First-principles data

CCSD(T)//PBE0-D3(BJ) run on gas-phase reaction In(SH)3 → In(SH)2 + SH (remark: not checked against measurements) finished: bond dissociation enthalpy at 298 K = 297.5 kJ/mol